Simulation summary

## amorphous SiO2 with 2.1 OSiMe3 and 2.1 OH per nm², C atom (in C2HF3O2; bonded to 2 O and C, and to C of the surface) of reacted CF3COOH (turned into C3H4F3O2 (with CH3 from the slab, on Si)), coverage 0.69 per nm²
r2SCAN ΔSCF on r2SCAN+rVV10 geometries results
remark: not checked against measurements; one small patch, and a learned potential made the glass; the surface is metastable, as it has a lower form; other products may be lower
C 1s core-electron binding energy shift (ΔCEBE) relative to C bound to 2 O and C in an isolated CF3COOH molecule: -2.92 eV
initial-state C 1s CLS vs. C with 2 O and one C as nearest neighbors in CF3COOH vapor: -1.39 eV
C 1s final-state shift vs. C with 2 O and one C as nearest neighbors in CF3COOH vapor: -1.53 eV

## pristine monoclinic HfO2(001), C atom (bonded to H and 3 F) of intact adsorbed CHF3, at a coverage of 0.95/nm²
r2SCAN ΔSCF on r2SCAN+rVV10 geometries results
remark: not checked against measurements; the surface is metastable, as it has a lower form; a bond of the surface opens; less sure, as electrons probably drifted into a level that the hole pulls down
shift in carbon 1s binding energy from that of carbon bonded to H and 3 F in CHF3 vapour: 0.05 eV
final-state (screening) contribution to the C 1s binding-energy shift relative to C bonded to H and 3 F in gaseous CHF3: -1.67 eV